Q: What does r2SCAN give for the neutral point defect V(Rh) in hexagonal LaRh₂Zn₃ (space group #191) (36 atoms/cell)?
A: The mean outward shift of the defect site's first shell of neighbours is -0.006 Å and the largest shift of a host atom is 0.049 Å.